First-principles data

Compound	Case	Functional	Remark	per-cell infrared absorption intensity for light polarized normal to the surface [km/mol]
(101)-oriented alpha-cristobalite SiO2 with 4.9 Q3 Si-OH surface sites per nm²	band of the O-H stretch of weakly hydrogen-bonded OH bonded to Si (the higher in wavenumber of 2 such; 2 modes per cell) at the reacting site before the step Hf-O-H* + ZrCl4 → Hf-O-ZrCl3* + HCl (earlier: HfCl4 binds at O-H and loses Cl as HCl, then H2O replaces the grafted group's Cl with OH, releasing HCl (three times)), lateral cell size 1.6 nm²	rev-vdW-DF2	not checked against measurements	16